Calculated properties

DFT-PBEsol gives WRu2Ni (P4/mmm) (+1% uniaxial strain along [001]) a lowest zone-centre optic mode frequency (negative when imaginary) of 116.3 cm^-1.
DFT-r2SCAN predicts that Ba4P2ClBr (P2/m) has a lowest zone-centre optic mode frequency (negative when imaginary) of 52.82 cm^-1, a direction-averaged optical dielectric constant of 5.006 and a long-wavelength refractive index n∞ averaged over polarisation directions of 2.237.
DFT-PBEsol predicts that Ti4Ni4In2SbP (No. 82) has a lowest zone-centre optic mode frequency (negative when imaginary) of 101.8 cm^-1.
DFT (LDA) predicts that CaZnO2 (P-4m2) has a lowest zone-centre optic mode frequency (negative when imaginary) of 181.5 cm^-1.
DFT-PBEsol gives V2S3 (No. 167) (under 2 GPa pressure) a lowest zone-centre optic mode frequency (negative when imaginary) of 144.3 cm^-1.
PET-OMAD-S (machine-learned potential) gives BeCdSi2As4 (No. 82) (uniaxial [001] strain of -1.5%) a lowest zone-centre optic mode frequency (negative when imaginary) of 70.75 cm^-1.
MACE-MPA-0 (machine-learned potential) gives NiAs-type IrSn (No. 194) a lowest zone-centre optic mode frequency (negative when imaginary) of 94.75 cm^-1.
HSE06+D3(BJ) predicts that HfZrSnS6 (No. 149) has a lowest zone-centre optic mode frequency (negative when imaginary) of 49.19 cm^-1.
revPBE0 predicts that Ag2Ga2S3Te (No. 5) (under biaxial strain of +1.5% in the (010) plane, other dimensions fixed) has a lowest zone-centre optic mode frequency (negative when imaginary) of 31.09 cm^-1.
MACE-MPA-0 (machine-learned potential) predicts that BaAgGa3 (No. 107) ((001) biaxial strain, ε = +2.4%) has a lowest zone-centre optic mode frequency (negative when imaginary) of 56.28 cm^-1.
MACE-MPA-0 (machine-learned potential) gives Ag2ScBSe4 (I-4) a lowest zone-centre optic mode frequency (negative when imaginary) of 26.23 cm^-1.
PET-OMat-S (machine-learned potential) predicts that La2ZrScGe2 (Immm) has a lowest zone-centre optic mode frequency (negative when imaginary) of 69.62 cm^-1.
DFT-PBEsol predicts that Mn3Co4Ge (No. 139) ((100) biaxial strain, ε = -0.8%) has a lowest zone-centre optic mode frequency (negative when imaginary) of 170.7 cm^-1.
DFT-HSE06 predicts that La2InSn (No. 123) (cell parameters taken from La2InGa) has a lowest zone-centre optic mode frequency (negative when imaginary) of 58.95 cm^-1.
DFT-r2SCAN predicts that CuAgB2S2Se2 (No. 5) ((010) biaxial strain, ε = -0.8%) has a lowest zone-centre optic mode frequency (negative when imaginary) of 43.01 cm^-1, a direction-averaged optical dielectric constant of 8.095 and a long-wavelength refractive index n∞ averaged over polarisation directions of 2.845.
DFT-PBEsol gives CdZn4O2Te3 (No. 160) a lowest zone-centre optic mode frequency (negative when imaginary) of -118.2 cm^-1.